monoclinic intermetallic Sc₆NiRu₂Ir₃ (C2/m) (+3% uniaxial strain parallel to [010]) was studied in mBEEF, where its DOS within ~0.4 eV of E_F equals 0.348 states/eV per atom, its strain energy equals 9.254 meV atom⁻¹ and its axial stress under uniaxial loading (tensile positive) equals 5.864 GPa.
Within HSE06, triclinic intermetallic Ca₂Sn₃Al (P1) is found to have a DOS within ~0.4 eV of E_F of 0.391 states/eV per atom.
HgBi2 (P-3m1) was studied in HSEsol, where its DOS within ~0.4 eV of E_F equals 0.306 states/eV per atom and its highest Γ-point phonon frequency of the simulation cell equals 110.7 1/cm.
tetragonal WCrMo₄Ta₂N₄ (I4mm) was studied in HSE06, where its DOS within ~0.4 eV of E_F equals 0.187 states/eV per atom, its spin polarisation in the vicinity of the Fermi level equals 6.32 % and its largest local magnetic moment (spin contribution) equals 2.960 μ_B.
Pt4AlGe3 (Pm) was studied in r2SCAN, where its DOS within ~0.4 eV of E_F equals 0.226 states/eV per atom, its shear modulus (VRH average) equals 68.73 GPa, its modulus of elasticity (Hill average) equals 181.2 GPa, its highest Γ-point phonon frequency of the simulation cell equals 355.0 1/cm, its ν_H equals 0.318 and its longitudinal acoustic velocity (polycrystalline average) equals 4.418 km s⁻¹.
Within PBEsol, tetragonal tantalum zirconium carbide Ta₂ZrC₃ (P4/nmm) is found to have a DOS within ~0.4 eV of E_F of 0.284 states/eV per atom.
orthorhombic Mn₂CaNAs (Cmcm) was studied in r2SCAN (remark: not the ground state; doubtful: it relaxed to a cell whose proportions differ from the given one's by over 8%), where its DOS within ~0.4 eV of E_F equals 0.517 states/eV per atom, its spin polarisation in the vicinity of the Fermi level equals 13.13 %, its shear modulus (VRH average) equals 58.64 GPa, its modulus of elasticity (Hill average) equals 141.3 GPa, its highest Γ-point phonon frequency of the simulation cell equals 609.1 1/cm and its largest local magnetic moment (spin contribution) equals 3.022 μ_B.
Within HSE03, Ti4Ta4SiGe3 (Amm2) (+1.2% biaxial strain in the (100) plane) is found to have a DOS within ~0.4 eV of E_F of 0.475 states/eV per atom, a strain energy of 5.915 meV atom⁻¹ and a ⟨σ_∥⟩ (tension positive) of 4.590 GPa.
orthorhombic MnPt (platinum manganese) (Pmma) was studied in optPBE-vdW, where its DOS within ~0.4 eV of E_F equals 0.596 states/eV per atom and its largest local magnetic moment (spin contribution) equals 3.547 μ_B. In experiments on MnPt (P4/mmm), the ordered moment is 4.3 μB (for Mn, neutron diffraction).
orthorhombic tantalum germanide TaGe (Fdd2) was studied in LDA, where its DOS within ~0.4 eV of E_F equals 0.806 states/eV per atom.
trigonal zirconium platinum selenide Zr₃PtSe₈ (P-3m1) (under 3 GPa pressure) was studied in rVV10, where its DOS within ~0.4 eV of E_F equals 0.210 states/eV per atom.
tetragonal hafnium zirconium vanadium germanide Hf₃ZrV₄Ge₄ (I4mm) was studied in HSE12, where its DOS within ~0.4 eV of E_F equals 0.290 states/eV per atom and its energy of mixing ΔE_mix (reference states: HfVGe and ZrVGe, both in space group P4/nmm) equals -0.146 meV atom⁻¹.
cubic intermetallic Cu₃PtCd₈ (Pm-3m) was studied in HSE06, where its DOS within ~0.4 eV of E_F equals 0.358 states/eV per atom, its highest Γ-point phonon frequency of the simulation cell equals 159.7 1/cm and its energy of mixing ΔE_mix (reference states: PtCd₂ and CuCd₂, both in space group Fm-3m) equals 7.266 meV atom⁻¹.
Within optB88-vdW, tetragonal intermetallic Pt₅Ag₄ (I4/mmm) is found to have a DOS within ~0.4 eV of E_F of 0.761 states/eV per atom.
Within LDA, tetragonal Al₆IrAgNi₂Pt₂ (I4mm) is found to have a DOS within ~0.4 eV of E_F of 0.338 states/eV per atom.
Ag4CuAu3As4 (I-42m) was studied in PBEsol+D3, where its DOS within ~0.4 eV of E_F equals 0.359 states/eV per atom.